{"compound": "Zn5RuNi4", "space_group": "Pmmm, No. 47", "method": "r²SCAN", "net magnetization [μB/atom]": 0.0}
{"compound": "Ag2ZrMg3", "space_group": "P4/mmm, No. 123", "method": "r²SCAN", "net magnetization [μB/atom]": 0.0}